First-principles data

vacant O site near the boundary between HfO2/SiO2 and a Si0.75Ge0.25(001) layer constrained to the in-plane Si lattice constant, 2.6 Å into the amorphous SiO2 from interface 1, the upper (001) face of Si0.75Ge0.25 against SiO2, total charge 0, reaction: among the atoms of Si-Si + a free H atom, a step that breaks Si-H and forms Si-Si and Si-H by r²SCAN (remark: one path at one site in one model; the start was held apart, and is no minimum; not checked against measurements) → reaction energy (final less initial state) -2.12 eV